Calculated properties

Zn5Pb3Si4 (#215) | TM | formation energy 0.39 eV per atom
Ga6PAs5 (#157) | sX-LDA | theoretical widest gap near the Fermi level 1.249 eV | theoretical gap between filled and empty levels 1.249 eV
TaNiTe2 (#53), 2D slab, 1 layer | rVV10 | work function 4.41 eV
SnGe3Si (R3m) | r2SCAN meta-GGA | lattice constant a 4.104 Å | lattice constant c 50.41 Å
U2Co2In (#127), Y_U defect, 1 in 12 | r2SCAN+rVV10 | substitution energy -1.22 eV
Zr4InGeN2 (#187) | HSE06 hybrid DFT (remark: doubtful: it includes the strain energy of another functional's geometry) | formation energy -1.22 eV per atom
Pd4BiAs3 (#44) | HSE12s | density of states within about 0.2 eV of the Fermi level 0.362 states/eV per atom
Ti4Si2CdSb5 (#38), middle pair | HSE06 hybrid DFT (remark: doubtful: it includes the strain energy of another functional's geometry) | interaction energy of the pair (negative for attraction) 0.291 eV
CuIrS2, (11-20)-cut slab, about 14 Å thick (on the ordered crystal's own axes), with Ti for the outermost Ir | HSE06 hybrid DFT (remark: doubtful: this k-mesh is coarse for a metal) | work function 4.32 eV
BaPd2P4 (#139) | HISS+SOC | volume 19.7 Å³ per atom
Y2In5Sn (#55), O_i^{0} defect, 32-atom cell, from the pure elements | HSE06 hybrid DFT (remark: doubtful: it includes the strain energy of another functional's geometry) | formation energy -1.99 eV
Bi2WO6 (P42/mnm), neutral Bi-on-W antisite, 36-atom cell | HSE06 hybrid DFT | theoretical widest gap near the Fermi level 1.284 eV | theoretical gap between filled and empty levels 0.000 eV